{"formula": "strontium aluminum tin oxide SrAl2SnO6", "sg": "No. 164", "xc": "rSCAN", "electron effective mass [m_e]": 0.42}